DFT results

r2SCAN predicts that SrScSi4 (Pbam) has a Re ε_r at 633 nm wavelength of -4.8 and an imaginary part of the dielectric function at 633 nm of 14.
r2SCAN gives orthorhombic KClO2 (Cmcm, orthorhombic) an average electron effective mass of 1.20 mₑ.
r2SCAN gives monoclinic Sn4La3Sr2 (P21/c, monoclinic) a net magnetization of 0.10 Bohr magnetons per atom.
r2SCAN+rVV10 gives orthorhombic AgK2As (Cmcm, orthorhombic) an average electron effective mass of 0.41 mₑ.
r2SCAN gives tetragonal Pt6PdMg (P4/mmm, tetragonal) a mean Bader basin volume V_Bader of Mg of 4.8 Å^3, a mean Bader basin volume V_Bader of Pd of 13.6 Å^3 and a mean Bader basin volume V_Bader of Pt of 17.1 Å^3.
r2SCAN predicts that hexagonal HfGe (P63/mmc, hexagonal) has a reflectivity (450 nm) of 44 %, a reflectivity (550 nm) of 47 %, a reflectivity (633 nm) of 48 % and a reflectivity (650 nm) of 48 %.
r2SCAN+rVV10 shifted to the HSE06 gap gives monoclinic C7H6BNO2 (P21/c, monoclinic) a direct-transition absorption onset at α = 1 × 10⁴ cm⁻¹ of 4.61 eV, a computed offset of the absorption onset above the band gap of 0.23 eV, a direct-transition absorption onset at α = 10 × 10⁴ cm⁻¹ of 4.65 eV, an absorption coefficient at 589 nm from direct transitions of 0.00 per μm and an ideal PCE at 0.5 μm absorber thickness (direct transitions only) of 0.0 %.
r2SCAN+rVV10 predicts that monoclinic YHoRb2Se4 (P2/m, monoclinic) (remark: 4f levels left out) has an energy above the convex hull of 0.0 meV atom⁻¹ and a D_calc of 5.14 g/cm3.
r2SCAN predicts that hexagonal In13Au9Sr4 (P-6m2, hexagonal) has a mean atomic volume of 24.2 Å^3/atom.
r2SCAN predicts that monoclinic KLiPO3F·H2O (P21/c, monoclinic) has a single-crystal elastic constant C46 of -3.3 GPa.
HSE06 predicts that β-Rb2C2O4 has a computed band gap E_g of 4.69 eV.
r2SCAN gives hexagonal Sn3ZnSc5 (P63/mcm, hexagonal) a net magnetization of 0.00 Bohr magnetons per atom.